We ran GGA-PBE on Pb2 S1 Se1 [Pmmn] (keeping the Sn2SSe lattice) (remark: without LO-TO splitting) and found that its ω_max(Γ) is 203 1/cm. We ran PET-OMat-S (machine-learned potential) on C2 Ge1 Pb3 [Cm] (remark: without LO-TO splitting) and found that its ω_max(Γ) is 452 1/cm.